DFT results

When a Hf–Y defect pair (Hf_Zr–Y_Zr) in monoclinic zirconium(IV) oxide (P21/c, #14) (charge +1, spin 1, about C1 symmetry, nucleus: O with 2 Zr at 2.18 to 2.20 Å and 1 Y at 2.37 Å, with the most spin) is calculated with HSE06 hybrid DFT, the p contribution to the site's PAW-sphere spin magnetisation is 0.659 electrons.